Simulation summary

When $\mathrm{As_{Ge}}$ in a sheet of GeSbTe$_3$ (25% As doping) is calculated with HSE06 (remark: doubtful), the density of states within about 0.4 eV of the Fermi level is 0.360 states/eV per atom.